Task: estimate the DFT-r2SCAN result for Ti2WGe2 [P4/mbm].
Answer: resistivity × MFP, worst axis 30.6 ×10⁻¹⁶ Ω m²

Q: What does DFT-r2SCAN give for orthorhombic CNb<sub>3</sub>P [Cmcm]?
A: The resistivity × MFP, worst axis is 18.8 ×10⁻¹⁶ Ω m².

Task: estimate the DFT-r2SCAN result for MnRhPd6 [C2/m].
Answer: resistivity × MFP, worst axis 14.9 ×10⁻¹⁶ Ω m² and transport spin polarisation 43 %

Q: What does DFT-r2SCAN give for orthorhombic BiNb<sub>12</sub>Sn<sub>3</sub> [Pmmm]?
A: The resistivity × MFP, worst axis is 15.3 ×10⁻¹⁶ Ω m².